Computed values

monoclinic ZrO2 in P2_1/c, #14, Rh incorporated on the Zr sublattice, charge +1, spin 1, about C1 symmetry, nucleus: Zr with 7 O at 2.03 to 2.32 Å, 3.45 Å from the atom with the most spin by HSE06 hybrid DFT (remark: not checked against measurements) -> quadrupole interaction constant eQV_zz/h for zirconium-91 -20.4 MHz, asymmetry parameter of the electric-field-gradient (EFG) tensor 0.85